* chalcopyrite MgGeAs$_{2}$: OFR2 formation energy per atom -0.29 eV per atom
* LuTi2Al4 (I4/mmm): r2SCAN+SOC formation energy per atom -0.46 eV per atom